Simulation summary

- Cu2O(100) with 5.6 bridging OH per nm² (a model of copper's native oxide), reaction C2H5O* + H2 → EtOH + H* at a full inhibitor layer of ethanol (bound by EtOH + OH* → C2H5O* + H2O; 5.6 per nm²), 1.43 nm² cell, gas at 10 Pa: transition-state theory on HSE06-D3(BJ)//r2SCAN+rVV10 (remark: r2SCAN+rVV10 missed its lab check on layers' densities and losses) log10 of the net rate per site in s⁻¹, ignoring competing reactions (150 °C) -11.3, log10 of the net rate per site in s⁻¹, ignoring competing reactions (250 °C) -8.6, log10 of the net rate per site in s⁻¹, ignoring competing reactions (350 °C) -6.8, log10 of the net rate per site in s⁻¹, ignoring competing reactions (450 °C) -5.5
- bare copper(111), reaction [C4H9S]* + MoCl5 → Cl* + [C4H9S]MoCl4 at a full inhibitor layer of butanethiol (bound by BuSH → C4H9S* + ½ H2; 6.1 per nm²), less one molecule per cell,, 1.48 nm² supercell, gas pressure 10 Pa: transition-state theory on r2SCAN+rVV10 (remark: not checked against measurements; each molecule is taken to wait as the bound ion; from a constrained structure, not a true saddle; the adsorbed precursor is ionized, so this holds only at about one per cell; the top may be a constrained point on the way into the layer; with estimated vibrations) log10 of the net rate per site in s⁻¹, ignoring competing reactions (250 °C) 3.3, log10 of the net rate per site in s⁻¹, ignoring competing reactions (400 °C) 4.1, log10 of the net rate per site in s⁻¹, ignoring competing reactions (550 °C) 4.0
- amorphous SiO2 with 4.1 OH per nm², reaction [C4H10O2Si]H* + HfCp(NMe2)3 → [C4H10O2Si]Hf(C5H5)(NMe2)2* + HNMe2 (HfCp(NMe2)3 = (cyclopentadienyl)tris(dimethylamido)hafnium) at a full inhibitor layer of butyltrihydroxysilane (bound by Si(nBu)(OH)3 + H* → SiC4H11O2* + H2O; 2.8 per nm²), 1.45 nm² cell, gas at 10 Pa: transition-state theory on ωB97M-V//r2SCAN+rVV10 (remark: not checked against measurements; from a constrained structure, not a true saddle; one patch of a glass that a learned potential made; the slab has a lower form; the true top may be higher; with estimated vibrations) log10 of the net rate per site in s⁻¹, ignoring competing reactions (150 °C) 0.0, log10 of the net rate per site in s⁻¹, ignoring competing reactions (250 °C) -0.9, log10 of the net rate per site in s⁻¹, ignoring competing reactions (350 °C) -1.6
- bare tungsten(110), reaction Hf(MeCp)2Me(OMe) → Hf(MeCp)2(OMe)* + Me* (Hf(MeCp)2Me(OMe) = methoxo(methyl)bis(methylcyclopentadienyl)hafnium) at a full inhibitor layer of pyridine (bound by pyridine → C5H4N* + ½ H2; 4.7 per nm²), 1.48 nm² supercell, gas pressure 10 Pa: transition-state theory on r2SCAN+rVV10 (remark: not checked against measurements; from a constrained structure, not a true saddle; the final products' energy is unknown; with estimated vibrations) log10 of the net rate per site in s⁻¹, ignoring competing reactions (150 °C) -52.8, log10 of the net rate per site in s⁻¹, ignoring competing reactions (250 °C) -43.7, log10 of the net rate per site in s⁻¹, ignoring competing reactions (350 °C) -37.5
- bare Ru(0001), reaction [C6H17N2Si]* + Ru(chd)(CO)3 → [C6H17N2Si]Ru(chd)(CO)2* + CO (Ru(chd)(CO)3 = tricarbonyl(1,3-cyclohexadiene)ruthenium) at a full inhibitor layer of bis(dimethylamino)dimethylsilane (bound by SiMe2(NMe2)2 → SiC6H17N2* + ½ H2; 1.9 per nm²), 1.57 nm² cell, gas at 10 Pa: transition-state theory on r2SCAN+rVV10 (remark: not checked against measurements; a spectator ligand has slipped on or left its metal; from a constrained structure, not a true saddle; the true top may be higher; with estimated vibrations) log10 of the net rate per site in s⁻¹, ignoring competing reactions (150 °C) -20.8, log10 of the net rate per site in s⁻¹, ignoring competing reactions (250 °C) -17.6, log10 of the net rate per site in s⁻¹, ignoring competing reactions (350 °C) -15.4
- amorphous Ta2O5 with 4.7 OH per nm², reaction [C2H3O2]H* + Ru(EtCp)2 → [C2H3O2]Ru(EtCp)* + EtCpH (Ru(EtCp)2 = bis(ethylcyclopentadienyl)ruthenium) at a full inhibitor layer of acetic acid (bound by AcOH + OH* → C2H3O2* + H2O; 3.9 per nm²), 1.27 nm² cell, gas at 10 Pa: transition-state theory on ωB97M-V//r2SCAN+rVV10 (remark: not checked against measurements; one patch of a glass that a learned potential made; the reference layer relaxed to a lower form; the slab has a lower form; with estimated vibrations) log10 of the net rate per site in s⁻¹, ignoring competing reactions (150 °C) -11.6, log10 of the net rate per site in s⁻¹, ignoring competing reactions (250 °C) -9.5, log10 of the net rate per site in s⁻¹, ignoring competing reactions (350 °C) -8.0
- clean TiN(100), reaction Mo(PhEt)2 → C16H19Mo* + H* (by C-H scission, on the surface's metal atoms; Mo(PhEt)2 = bis(ethylbenzene)molybdenum) at a full inhibitor layer of pyridine (bound by pyridine → C5H4N* + ½ H2; 4.5 per nm²), 1.78 nm² supercell, gas pressure 10 Pa: transition-state theory on r2SCAN+rVV10 (remark: not checked against measurements; a structure isn't fully relaxed; its electronic state is in doubt; other bonds change too; the inhibitors move aside, over an unknown barrier; with estimated vibrations) log10 of the net rate per site in s⁻¹, ignoring competing reactions (150 °C) -24.1, log10 of the net rate per site in s⁻¹, ignoring competing reactions (250 °C) -19.9, log10 of the net rate per site in s⁻¹, ignoring competing reactions (350 °C) -16.9
- amorphous TiO2 with 4.1×10¹⁴ OH/cm², reaction O-H* + HfCl4 → O-HfCl3* + HCl, 1.46 nm² supercell, gas pressure 10 Pa: transition-state theory on rev-vdW-DF2//r2SCAN+rVV10 (remark: this method missed its lab check on sticking probabilities; one patch of a glass that a learned potential made; with estimated vibrations) log10 of the net rate per site in s⁻¹, ignoring competing reactions (150 °C) 4.2, log10 of the net rate per site in s⁻¹, ignoring competing reactions (250 °C) 4.1, log10 of the net rate per site in s⁻¹, ignoring competing reactions (350 °C) 4.1, log10 of the net rate per site in s⁻¹, ignoring competing reactions (450 °C) 4.0
- amorphous Al2O3 with 7.2×10¹⁴ OH/cm², reaction O-[C4H12NSi]* + WF6 → O-WF5* + [C4H12NSi]F at a full inhibitor layer of bis(dimethylamino)dimethylsilane (bound by SiMe2(NMe2)2 + H* → SiC4H12N* + C2H7N; 1.8 per nm²), 1.11 nm² supercell, gas pressure 10 Pa: transition-state theory on rev-vdW-DF2//r2SCAN+rVV10 (remark: not checked against measurements; an unconfirmed saddle; one patch of a glass that a learned potential made; the slab has a lower form; with estimated vibrations) log10 of the net rate per site in s⁻¹, ignoring competing reactions (250 °C) -11.9, log10 of the net rate per site in s⁻¹, ignoring competing reactions (400 °C) -9.3, log10 of the net rate per site in s⁻¹, ignoring competing reactions (550 °C) -7.5
- amorphous Si3N4 surface with 4.3 NH2 nm⁻² and 4.3 NH nm⁻², reaction N-H* + SiH2I2 → N-SiH2I* + HI, 1.16 nm² supercell, gas pressure 10 Pa: transition-state theory on ωB97M-V//r2SCAN+rVV10 (remark: r2SCAN+rVV10 missed its lab check on sticking probabilities; its edge-sharing tetrahedra may be unusually reactive; one patch of a glass that a learned potential made; the adsorbed by-product has given its proton to another atom; the adsorbed molecule has a nearly broken bond; the slab has a lower form) log10 of the net rate per site in s⁻¹, ignoring competing reactions (150 °C) 3.8, log10 of the net rate per site in s⁻¹, ignoring competing reactions (250 °C) 2.9, log10 of the net rate per site in s⁻¹, ignoring competing reactions (350 °C) 2.1, log10 of the net rate per site in s⁻¹, ignoring competing reactions (450 °C) 1.5
- Ge(100)-(2×1), with one H on each dimer atom, reaction Ge-H* + Ge2H6 → Ge-GeH3* + GeH4, 1.28 nm² cell, gas at 10 Pa: transition-state theory on HSE06-D3(BJ)//r2SCAN+rVV10 (remark: r2SCAN+rVV10 missed its lab check on sticking probabilities; a lower path may exist; with estimated vibrations) log10 of the net rate per site in s⁻¹, ignoring competing reactions (150 °C) -19.6, log10 of the net rate per site in s⁻¹, ignoring competing reactions (250 °C) -15.8, log10 of the net rate per site in s⁻¹, ignoring competing reactions (350 °C) -13.1, log10 of the net rate per site in s⁻¹, ignoring competing reactions (450 °C) -11.2
- bare platinum(111), reaction [C4H9S]* + HfCl4 → Cl* + [C4H9S]HfCl3 at a full inhibitor layer of butanethiol (bound by BuSH → C4H9S* + ½ H2; 5.4 per nm²), less one molecule per cell,, 1.67 nm² supercell, gas pressure 10 Pa: transition-state theory on r2SCAN+rVV10 (remark: not checked against measurements; no saddle was found; the products lie above the transition state; with estimated vibrations) log10 of the net rate per site in s⁻¹, ignoring competing reactions (150 °C) -7.7, log10 of the net rate per site in s⁻¹, ignoring competing reactions (250 °C) -5.0, log10 of the net rate per site in s⁻¹, ignoring competing reactions (350 °C) -3.2
- hydroxylated m-ZrO2(-111) with 4.5 bridging OH/nm², reaction O-[C4H12NSi]* + Hf(NMe2)4 → O-Hf(NMe2)3* + [C4H12NSi]NMe2* (Hf(NMe2)4 = tetrakis(dimethylamido)hafnium) at a full inhibitor layer of bis(dimethylamino)dimethylsilane (bound by SiMe2(NMe2)2 + H* → SiC4H12N* + C2H7N; 2.3 per nm²), less one molecule per cell,, 1.33 nm² supercell, gas pressure 10 Pa: transition-state theory on HSE06-D3(BJ)//r2SCAN+rVV10 (remark: not checked against measurements; an unconfirmed saddle; the product can fall back, so it assumes a further step that takes 1 s; with estimated vibrations) log10 of the net rate per site in s⁻¹, ignoring competing reactions (150 °C) -33.9, log10 of the net rate per site in s⁻¹, ignoring competing reactions (250 °C) -26.6, log10 of the net rate per site in s⁻¹, ignoring competing reactions (350 °C) -24.6
- NH2/NH3-terminated AlN(0001), with NH2 on 3/4 and NH3 on 1/4 of the topmost Al atoms, reaction NH2* + aniline → NHPh* + NH3, 1.00 nm² supercell, gas pressure 10 Pa: transition-state theory on rev-vdW-DF2//r2SCAN+rVV10 (remark: this method missed its lab check on sticking probabilities; a higher saddle may lie on the way; other bonds change too; the polar slab has an unscreened field; the saddle may be that of another motion) log10 of the net rate per site in s⁻¹, ignoring competing reactions (150 °C) -15.6, log10 of the net rate per site in s⁻¹, ignoring competing reactions (250 °C) -12.7, log10 of the net rate per site in s⁻¹, ignoring competing reactions (350 °C) -10.7, log10 of the net rate per site in s⁻¹, ignoring competing reactions (450 °C) -9.3
- amorphous HfO2 with 6.7×10¹⁴ OH/cm², reaction MoO2Cl2 → MoO2Cl* + Cl*, 1.19 nm² supercell, gas pressure 10 Pa: transition-state theory on ωB97M-V//r2SCAN+rVV10 (remark: r2SCAN+rVV10 missed its lab check on sticking probabilities; a higher saddle may lie on the way; one patch of a glass that a learned potential made; other bonds change too; the product can fall back, so it assumes a further step that takes 1 s; the saddle may be that of another motion) log10 of the net rate per site in s⁻¹, ignoring competing reactions (150 °C) -0.6, log10 of the net rate per site in s⁻¹, ignoring competing reactions (250 °C) -0.4, log10 of the net rate per site in s⁻¹, ignoring competing reactions (350 °C) -0.5, log10 of the net rate per site in s⁻¹, ignoring competing reactions (450 °C) -2.1
- bare molybdenum(110), reaction [C8H17S]* + Mo(CO)6 → [C8H17S]Mo(CO)5* + CO at a full inhibitor layer of 1-octanethiol (bound by OctSH → C8H17S* + ½ H2; 5.9 per nm²), 1.54 nm² supercell, gas pressure 10 Pa: transition-state theory on r2SCAN+rVV10 (remark: not checked against measurements; a higher saddle may lie on the way; from a constrained structure, not a true saddle; other bonds change too; the top may be a constrained point on the way into the layer; with estimated vibrations) log10 of the net rate per site in s⁻¹, ignoring competing reactions (150 °C) -36.7, log10 of the net rate per site in s⁻¹, ignoring competing reactions (250 °C) -30.4, log10 of the net rate per site in s⁻¹, ignoring competing reactions (350 °C) -26.1
- amorphous InGaZnO4 with 6.9×10¹⁴ OH/cm², reaction O-H* + HfCl4 → O-HfCl3* + HCl at a full inhibitor layer of butanethiol (bound by BuSH + OH* → C4H9S* + H2O; 5.2 per nm²), less one molecule per cell,, 1.16 nm² supercell, gas pressure 10 Pa: transition-state theory on rev-vdW-DF2//r2SCAN+rVV10 (remark: not checked against measurements; from a constrained structure, not a true saddle; one patch of a glass that a learned potential made; the separated products may be too high; the slab has a lower form; the true top may be higher; with estimated vibrations) log10 of the net rate per site in s⁻¹, ignoring competing reactions (150 °C) -1.8, log10 of the net rate per site in s⁻¹, ignoring competing reactions (250 °C) -1.8, log10 of the net rate per site in s⁻¹, ignoring competing reactions (350 °C) -1.9
- Ru(0001) surface covered by disordered RuO2 with 3.8 OH/nm² (Ru native-oxide model), reaction Ru(tmm)(CO)3 → Ru(tmm)(CO)2* + CO (Ru(tmm)(CO)3 = tricarbonyl(trimethylenemethane)ruthenium) at a full inhibitor layer of acetic acid (bound by AcOH + OH* → C2H3O2* + H2O; 3.8 per nm²), less one molecule per cell,, 1.57 nm² supercell, gas pressure 10 Pa: transition-state theory on rev-vdW-DF2//r2SCAN+rVV10 (remark: not checked against measurements; from a constrained structure, not a true saddle; its electronic state is in doubt; one patch of a glass that a learned potential made; the reference layer relaxed to a lower form; the true top may be higher; with estimated vibrations) log10 of the net rate per site in s⁻¹, ignoring competing reactions (150 °C) -12.7, log10 of the net rate per site in s⁻¹, ignoring competing reactions (250 °C) -10.5, log10 of the net rate per site in s⁻¹, ignoring competing reactions (350 °C) -9.0